r²SCAN run on Rh (space group Fm-3m), unsupported (110) film with a thickness of 1.21 nm, made, 9 monolayers (remark: magnetic here, unlike the bulk, perhaps spuriously) finished: separation of atomic planes 1 and 2 from the top after relaxation = 1.212 Å, separation of atomic planes 2 and 3 from the top after relaxation = 1.371 Å, separation of atomic planes 3 and 4 from the top after relaxation = 1.367 Å
r²SCAN run on Ta (space group Im-3m), unsupported (110) film with a thickness of 1.17 nm, made, slab of 5 atomic layers, ordered N adlayer (6.5 atoms/nm²) on the top surface finished: separation of atomic planes 1 and 2 from the top after relaxation = 2.361 Å, separation of atomic planes 2 and 3 from the top after relaxation = 2.318 Å, separation of atomic planes 3 and 4 from the top after relaxation = 2.346 Å